Computed values

We ran HSE06 + SOC on mobile holes (h⁺) in monoclinic BiSb₃Te₆ [No. 8] and found that its Seebeck coefficient at 300 K (doping 1e+18 per cm³) is 319 μV/K, its Seebeck coefficient at 300 K (doping 1e+19 per cm³) is 259 μV/K, its Seebeck coefficient at 300 K (doping 1e+20 per cm³) is 110 μV/K and its Seebeck coefficient at 300 K (doping 1e+21 per cm³) is 17 μV/K.
When mobile holes (h⁺) in tetragonal MgGa₂Te₄ [No. 82] is calculated with HSE06 + SOC, the Seebeck coefficient at 300 K (doping 1e+18 per cm³) is 506 μV/K, the Seebeck coefficient at 300 K (doping 1e+19 per cm³) is 311 μV/K, the Seebeck coefficient at 300 K (doping 1e+20 per cm³) is 135 μV/K and the Seebeck coefficient at 300 K (doping 1e+21 per cm³) is 38 μV/K.